DFT results

Compound, Symmetry, Theory, Result, measured
LiGeP, R3m, r²SCAN, κ_ph ∥ c at 300 K 1.478 W/(m·K), -
HfIn2Al, I-4m2, r2SCAN-L, average volume per atom 20.5 Å3/atom, -
magnesium monoxide, -, r²SCAN, Hill-averaged shear modulus G_H 138.8 GPa; E_VRH 327.8 GPa; elastic modulus C11 321.4 GPa; elastic modulus C12 96.17 GPa; elastic modulus C44 159.6 GPa; Poisson's ratio (Voigt–Reuss–Hill average) 0.181, "shear modulus = 130.3 GPa (periclase, 298 K, isotropic average), Young's modulus = 320 GPa (cubic), C11 = 293 GPa (cubic, single crystal, 298 K), C12 = 95.36 GPa (single crystal, 298 K), C44 = 148 GPa (single crystal, 298 K, adiabatic), Poisson's ratio = 0.175"
BaIrSiO6, P312, r²SCAN, wavenumber of the lowest-lying optical phonon at the Brillouin zone centre (negative if imaginary) 88.57 cm^-1, -